1. TiTaGe (I4/mmm), neutral Ta vacancy, 30-atom cell, from the pure elements: vdW-DF3-opt1 (remark: doubtful: it includes the strain energy of another functional's geometry) energy of formation 1.53 eV
2. triclinic Mg2Pt3Pd8 (P-1), neutral Pt antisite on the Pd site (next to 2 Mg, 8 Pd and 2 Pt), 26-atom cell, μi = μi(pure element): DFT (PBEsol) energy of formation -0.02 eV
3. tetragonal Sc5PdNi4 (P4/mmm), neutral Ni vacancy (site 2 of 2), 40-atom cell, μi = μi(pure element): DFT (r2SCAN) energy of formation 1.39 eV
4. SrAuAs (P63/mmc), neutral Sr vacancy, 24-atom cell, from the pure elements: r2SCAN+D4 (remark: doubtful) energy of formation 4.18 eV
5. cubic Sr3AlO (Pm-3m), neutral O vacancy, 40-atom cell, μi = μi(pure element): DFT (r2SCAN) (remark: doubtful) energy of formation 6.60 eV
6. orthorhombic Ca5Ag2Al (Fmmm), neutral Ag antisite on the Al site, 32-atom cell, μi = μi(pure element): AM05 (remark: doubtful: it includes the strain energy of another functional's geometry) energy of formation -0.16 eV
7. Cs3Au2I (P4/mmm), neutral Au vacancy, 24-atom cell, from the pure elements: MS-B86bl (remark: doubtful: it includes the strain energy of another functional's geometry) energy of formation 0.48 eV
8. monoclinic Ti10CuSb5 (C2), neutral Ti vacancy (6-fold site), 32-atom cell, μi = μi(pure element): DFT (PBEsol) energy of formation 1.72 eV
9. trigonal B6N3P2As (P3m1), neutral N vacancy (site 3 of 3), 48-atom cell, μi = μi(pure element): DFT (PBEsol) (remark: doubtful: the cell, or its vacuum, may be too small for this result) energy of formation 4.32 eV
10. cubic LaCu5 (F-43m), neutral Cu vacancy (16-fold site), 24-atom cell, La-rich growth conditions: r2SCAN+SOC (remark: doubtful: it includes the strain energy of another functional's geometry) energy of formation 0.64 eV
11. trigonal ordered Ge0.3125Si0.6875 (P3m1), neutral Ge vacancy (site 2 of 5), 64-atom cell, Si-rich growth conditions: DFT (r2SCAN) energy of formation 2.87 eV
12. cubic Cu5Sn (F-43m), neutral Cu vacancy (6-fold site), 24-atom cell, Cu-rich growth conditions: r2SCAN+D3(BJ)-ATM energy of formation 0.78 eV